DFT results

PBEsol gives orthorhombic calcium cadmium copper oxide CaCdCu4O6 in Pmm2 a frequency of the lowest Γ-point optical mode (negative values denote imaginary frequencies) of 73.01 cm⁻¹.
PBEsol predicts that rhombohedral Ag2SrGeCl6 in R3 has an enthalpy of formation of -1.16 eV atom⁻¹.
LDA gives monoclinic yttrium scandium indium nitride Y3Sc2InN6 in P2/m (remark: doubtful: it includes the strain energy of another functional's geometry) an enthalpy of formation of -1.81 eV atom⁻¹.
LMBJ gives rhombohedral cadmium zinc telluride Cd3ZnTe4 in R3m a hole effective mass (harmonic mean over directions) of 0.324 mₑ.